DFT results

Formula	Symmetry	Case	Theory	Remark	Net moment [μB/atom]	experimental value
Mo2MnFe	P4/mmm	-	DFT (PBEsol)	-	0.51	-
Li2NiMn3O8	R-3m	-1% biaxial strain parallel to (0001)	DFT (r2SCAN)	not the ground state	0.79	unstrained LiNi0.5Mn1.5O4 (alloy, spinel): saturation moment per atom 0.469 μB (4.2 K)
CrBiMoSb3	Pm	-	DFT (PBEsol)	-	0.52	-
BaMnSb2	I4/mmm	+5.4% [110]/[001] shear strain	vdW-DF-cx	not the ground state	1.03	-
Fe3GaBi	R-3m	+0.8% biaxial strain parallel to (0001)	DFT (PBE)	-	1.28	-
MnZnSe2	P3m1	-	PBE0	-	1.25	-
Li6CoO4	P4_2/nmc	-	LDA (VWN)	-	0.27	-
MnO2	P4_2nm	-0.5% [110] uniaxial strain	DFT (r2SCAN)	-	0.00	-
MoFe2Al	Fm-3m	-	DFT (PBE)	not the ground state	0.21	-
L10 PdFe	-	spins antiparallel between neighbouring (110) planes	DFT (PBE)	-	0.00	PdFe (disordered fcc, Fm-3m): saturation moment per atom 1.5 μB (298 K, atomically disordered)
ordered Cd1.5Mg0.5CuO3	P31m	-	r2SCAN+rVV10	-	0.17	-
H4MnO2Br2	C2/m	-	DFT (PBEsol)	not the ground state	0.56	-
CrPCl	P-6m2	-	rev-vdW-DF2	-	0.78	-
CoCu2Al	R3m	-	DFT-LDA	-	0.23	-
VSnS4	P3m1	-	DFT-LDA	-	0.17	-
CoMnP	P-62m	-0.75% uniaxial strain along [1-100]	DFT (PBEsol)	-	0.97	unstrained CoMnP (Pnma): saturation moment per atom 1 μB (approximate)
CoAg	R-3m	-	DFT (PBEsol)	-	0.89	-
CoFe	R-3m	-	DFT (PBEsol)	-	1.94	CoFe (phase not stated): saturation moment per atom 2.4 μB (293 K)
La2ScV	Pmm2	-	SCAN	-	0.66	-
wolframite NiWO4	-	spins antiparallel between neighbouring (100) planes	BLYP	-	0.00	-
corundum V2O3	R-3c	-	rSCAN	-	0.51	-
V3PdHg8	P4/mmm	lattice fixed to that of V3PdZn8	optB86b-vdW	-	0.09	-
face-centered cubic Co	-	-	DFT (r2SCAN)	-	1.86	saturation moment per atom 1.7 μB (close-packed cubic)
WV2ReS8	P-6m2	-	PBE+D3(BJ)	-	0.12	-